PBEsol on HSE06 geometries run on wurtzite zinc monoxide, Sb dopant on a Zn site, charge +2, spin 1/2, about C3v symmetry, nucleus: Zn with 4 O at 1.93 to 2.11 Å, 3.31 Å from the atom with the most spin, mean of 3 alike (remark: this charge is never the stable one) finished: quadrupole coupling eQVzz/h of ⁶⁷Zn = 25.4 MHz, net spin on the atom (in its Voronoi cell) = 0.004 electrons
HSE run on indium gallium zinc oxide (space group P2/m), complex of a vacancy on the In sublattice and a Hf dopant on an In site, Ga and Zn ordered in rows, charge -1, spin 1/2, on the In site with 6 O at a mean 2.19 Å and the In site with 6 O at a mean 2.19 Å, about C1 symmetry, nucleus: Zn with 5 O at 1.97 to 2.20 Å, 2.02 Å from the atom with the most spin finished: quadrupole coupling eQVzz/h of ⁶⁷Zn = -7.84 MHz, field-gradient asymmetry η = 0.55, net spin on the atom (in its Voronoi cell) = 0.007 electrons, net s spin on the atom (in its PAW sphere) = -0.004 electrons, net p spin on the atom (in its PAW sphere) = -0.004 electrons, net d spin on the atom (in its PAW sphere) = 0.014 electrons
DD-PBE0 on HSE06 geometries run on elemental silicon-I, substitutional Zn atom, charge 0, spin 1, about C3v symmetry, nucleus: Zn with 4 Si at 2.34 to 2.45 Å, part of the defect and with the most spin (remark: the ground state is unsure; sensitive to the k-mesh; rough, as it's sensitive to the k-mesh) finished: quadrupole coupling eQVzz/h of ⁶⁷Zn = -27.5 MHz